Within r2SCAN, Bi2AgRbO4 in P-3m1 is found to have a V/N of 18.5 Å3/atom.
Within DD-RSH-CAM with spin-orbit coupling, GeTe in P63mc is found to have an offset of the lowest direct gap above the band gap calculated with DD-RSH-CAM of 0.63 eV.
PdNiLa2I in Cm was studied in r2SCAN, where its V/N equals 28.2 Å3/atom.
OsB in P-6m2 was studied in HSE06, where its ΔH_f equals -0.32 eV/atom.